| compound | symmetry | case | functional | remark | result |
|---|---|---|---|---|---|
| cubic HfCrRuAl | #216 | neutral hafnium-on-ruthenium antisite defect (HfRu), supercell of 32 atoms | HSE | doubtful: the moment doesn't fit the electron count, so bands are partly filled on this k-mesh | calculated widest gap near the Fermi level 0.486 eV; calculated gap between filled and empty levels 0.000 eV; net spin moment of the cell 21.25 μB; largest spin moment on one atom 3.406 μB |
| CsZnAs | P-6m2 | neutral Zn vacancy, 36-atom cell | r²SCAN | doubtful: the moment doesn't fit the electron count, so bands are partly filled on this k-mesh | net spin moment of the cell 1 μB; largest spin moment on one atom 0.119 μB |
| tetragonal PdNiGa | #129 | - | AM05 | - | density of states within about 0.4 eV of the Fermi level 0.681 states/eV per atom |
| monoclinic ordered Cs2As0.5P2.5 | #8 | - | r²SCAN | - | mean electron effective mass 0.60 m_e |
| monoclinic AuSn4Sb2 (110) surface | #12 | slab thickness = 7.9 Å | GGA-PBEsol | - | work function 4.5 eV |
| Mg3Hf2 | R-3m | - | PET-MAD-S 1.6 (machine-learned potential) | - | elastic constant C44 16.98 GPa; Poisson's ratio (Hill average) 0.331; longitudinal speed of sound in a polycrystal 3.592 km/s; transverse speed of sound in a polycrystal 1.805 km/s; elastic Debye temperature 213.1 K |
| monoclinic MgCd3Hg3Te7 | #8 | neutral tellurium-on-mercury antisite defect (TeHg) (site 3 of 3), vs. pure elements, 42 atoms/cell | GGA-PBEsol | - | formation energy 1.5 eV |
| Hg2ZnS3 | Cmc21 | (100) surface, 6.0 Å film | r²SCAN+D3(BJ) | - | electron affinity 4.1 eV |